Simulation summary

compound & symmetry & functional & remark & relative energy E_rel (reference: Pbca structure) [meV per atom] \\
\hline
tetragonal silver(II) fluoride & P42/mnm & r2SCAN+D4 & doubtful: it includes the strain energy of another functional's geometry & 22.80 \\
WO3 & P4/nmm & GGA-PBE & - & 4.43 \\